Calculated properties

| Compound | Symmetry | Theory | Result |
|---|---|---|---|
| Sr3Rh4Ge4 | Immm | r2SCAN meta-GGA | nearest neighbours (Rh–Ge) 2.43 Å; nearest neighbours (Sr–Rh) 3.23 Å; nearest neighbours (Sr–Ge) 3.26 Å |
| Cl1 Ga1 Te1 | Pnnm | r²SCAN+rVV10 | hole density of states mass 0.72 m_e; effective density of valence states at 300 K 1.5e+19 per cm³; distance to the next valence band 0.00 eV |
| C12H12CoO6 | P21/c | r²SCAN+rVV10 | electrons per atom (filled shells, O 2p) 4.9; band centre from the valence band top (filled shells, O 2p) -5.07 eV |
| Ni1 Pt1 | R-3m | r2SCAN meta-GGA | volume 13.4 Å³ per atom |
| rhombohedral PrAlO3 | - | r2SCAN meta-GGA | bulk over shear modulus 1.65; longitudinal sound speed 7.47 km/s; transverse sound speed 4.32 km/s; mean sound speed 4.80 km/s; Debye temperature 647 K; minimum lattice thermal conductivity 1.8 W/(m K) |
| Al1 Co1 V1 | Cmcm | r2SCAN meta-GGA | formation energy -0.37 eV per atom |
| Cr1 S4 V2 | C2/m | r2SCAN meta-GGA | nearest neighbours (V–S) 2.36 Å; nearest neighbours (Cr–S) 2.40 Å |
| Ge2 Ni5 Sr1 | Immm | r2SCAN meta-GGA | interband ε2 (3 eV) 9.1; interband ε2 (5 eV) 5.2 |
| As2 Ba1 Ca1 | P-62m | r²SCAN+rVV10 shifted to the HSE06 gap | refractive index at long wavelengths 2.78; electronic permittivity 7.75; refractive index at 589 nm 3.34; birefringence at long wavelengths 0.610; birefringence at 589 nm 1.263; onset of direct absorption at 1 per μm 1.60 eV |
| C10H5BrCl2N2 | P21 | r²SCAN+rVV10 | bulk over shear modulus 2.65; longitudinal sound speed 3.12 km/s; transverse sound speed 1.56 km/s; mean sound speed 1.75 km/s; Debye temperature 223 K; minimum lattice thermal conductivity 0.63 W/(m K) |
| Co3 Cu4 Zr2 | Fmmm | r2SCAN meta-GGA | site moments (Zr) -0.17 μB |
| Ca2 Co7 P4 | Pmn21 | r2SCAN meta-GGA | mean Bader basin volume (Ca) 11.7 Å³; mean Bader basin volume (Co) 11.7 Å³; mean Bader basin volume (P) 15.9 Å³ |